Simulation summary

## cubic VRhGe (space group F-43m, no. 216)
DFT-PBEsol results
E_f: -0.43 eV per atom